Computed values

CaPd2Si (Pnma, No. 62) was studied in r2SCAN, where its spin polarisation of the current, negative for the minority spin equals 0.00 %, its lowest plasma frequency of any direction equals 3.34 eV, its highest plasma frequency of any direction equals 4.28 eV, its resistivity times mean free path equals 18.9 10⁻¹⁶ Ω m², its resistivity times mean free path, along the best axis equals 14.7 10⁻¹⁶ Ω m² and its resistivity times mean free path, along the worst axis equals 23.6 10⁻¹⁶ Ω m².

Rh3In2S2 (R-3m, No. 166) was studied in r2SCAN, where its spin polarisation of the current, negative for the minority spin equals 0.00 %, its lowest plasma frequency of any direction equals 3.04 eV, its highest plasma frequency of any direction equals 3.07 eV, its resistivity times mean free path equals 20.4 10⁻¹⁶ Ω m², its resistivity times mean free path, along the best axis equals 20.1 10⁻¹⁶ Ω m² and its resistivity times mean free path, along the worst axis equals 20.5 10⁻¹⁶ Ω m².

Within r2SCAN+rVV10, Sc2TeI2 (R-3m, No. 166) is found to have a spin polarisation of the current, negative for the minority spin of 0.00 %, a root-mean-square Fermi velocity of 4.44 10⁵ m/s, a lowest plasma frequency of any direction of 0.48 eV, a resistivity times mean free path of 26.9 10⁻¹⁶ Ω m², a resistivity times mean free path, along the best axis of 18.1 10⁻¹⁶ Ω m² and a resistivity times mean free path, along the worst axis of 914.7 10⁻¹⁶ Ω m².

Within r2SCAN, SrCoGa4 (Pmma, No. 51) is found to have a spin polarisation of the current, negative for the minority spin of 0.00 %, a lowest plasma frequency of any direction of 3.16 eV, a highest plasma frequency of any direction of 4.13 eV, a resistivity times mean free path of 20.4 10⁻¹⁶ Ω m², a resistivity times mean free path, along the best axis of 17.1 10⁻¹⁶ Ω m² and a resistivity times mean free path, along the worst axis of 26.5 10⁻¹⁶ Ω m².

Within r2SCAN, NiIr3Si2 (P-4m2) is found to have a spin polarisation of the current, negative for the minority spin of 0.00 %, a lowest plasma frequency of any direction of 6.41 eV, a highest plasma frequency of any direction of 7.09 eV, a resistivity times mean free path of 8.0 10⁻¹⁶ Ω m², a resistivity times mean free path, along the best axis of 7.5 10⁻¹⁶ Ω m² and a resistivity times mean free path, along the worst axis of 9.3 10⁻¹⁶ Ω m².

Rb2Tl2Br5 (Ima2) was studied in r2SCAN+rVV10, where its spin polarisation of the current, negative for the minority spin equals 0.00 %, its root-mean-square Fermi velocity equals 6.34 10⁵ m/s, its lowest plasma frequency of any direction equals 0.63 eV, its resistivity times mean free path equals 102.1 10⁻¹⁶ Ω m², its resistivity times mean free path, along the best axis equals 67.1 10⁻¹⁶ Ω m² and its resistivity times mean free path, along the worst axis equals 791.8 10⁻¹⁶ Ω m².

Within r2SCAN, NiRh3 (P63/mmc, No. 194) is found to have a spin polarisation of the current, negative for the minority spin of -8 %, a lowest plasma frequency of any direction of 5.39 eV, a highest plasma frequency of any direction of 5.75 eV, a resistivity times mean free path of 7.0 10⁻¹⁶ Ω m², a resistivity times mean free path, along the best axis of 6.9 10⁻¹⁶ Ω m² and a resistivity times mean free path, along the worst axis of 7.1 10⁻¹⁶ Ω m².

Sr4GaSn3 (Pmm2, No. 25) was studied in r2SCAN, where its spin polarisation of the current, negative for the minority spin equals 0.00 %, its lowest plasma frequency of any direction equals 0.54 eV, its highest plasma frequency of any direction equals 3.06 eV, its resistivity times mean free path equals 56.0 10⁻¹⁶ Ω m², its resistivity times mean free path, along the best axis equals 28.1 10⁻¹⁶ Ω m² and its resistivity times mean free path, along the worst axis equals 462.6 10⁻¹⁶ Ω m².

Within r2SCAN, Rh2TiSn (I4/mmm, No. 139) is found to have a spin polarisation of the current, negative for the minority spin of 0.00 %, a lowest plasma frequency of any direction of 1.80 eV, a highest plasma frequency of any direction of 3.82 eV, a resistivity times mean free path of 29.0 10⁻¹⁶ Ω m², a resistivity times mean free path, along the best axis of 16.9 10⁻¹⁶ Ω m² and a resistivity times mean free path, along the worst axis of 45.5 10⁻¹⁶ Ω m².

SrIrIn2 (Cmcm) was studied in r2SCAN, where its spin polarisation of the current, negative for the minority spin equals 0.00 %, its lowest plasma frequency of any direction equals 2.82 eV, its highest plasma frequency of any direction equals 4.76 eV, its resistivity times mean free path equals 17.6 10⁻¹⁶ Ω m², its resistivity times mean free path, along the best axis equals 13.2 10⁻¹⁶ Ω m² and its resistivity times mean free path, along the worst axis equals 34.8 10⁻¹⁶ Ω m².

Within r2SCAN, Nb3Bi (Pm-3n) is found to have a spin polarisation of the current, negative for the minority spin of 0.00 %, a lowest plasma frequency of any direction of 2.13 eV, a highest plasma frequency of any direction of 2.13 eV, a resistivity times mean free path of 36.5 10⁻¹⁶ Ω m², a resistivity times mean free path, along the best axis of 36.5 10⁻¹⁶ Ω m² and a resistivity times mean free path, along the worst axis of 36.5 10⁻¹⁶ Ω m².

Within r2SCAN, GaHf3N2 (P63/mmc, No. 194) is found to have a spin polarisation of the current, negative for the minority spin of 0.00 %, a lowest plasma frequency of any direction of 2.78 eV, a highest plasma frequency of any direction of 3.28 eV, a resistivity times mean free path of 20.2 10⁻¹⁶ Ω m², a resistivity times mean free path, along the best axis of 17.9 10⁻¹⁶ Ω m² and a resistivity times mean free path, along the worst axis of 27.2 10⁻¹⁶ Ω m².